According to DFT-PBE, PbFCl-type zirconium oxysulfide (+2% biaxial strain in the (001) plane) has an energy difference ΔE with respect to the unstrained lattice of 9.956 meV atom⁻¹ and an average in-plane stress (tensile positive) of 5.718 GPa.
At the DFT-r2SCAN level, Na4Br3Cl in Pm-3m (on the lattice of Ag4Br3Cl) shows a directional harmonic mean hole mass ⟨1/mh*⟩⁻¹ of 1.016 m_0.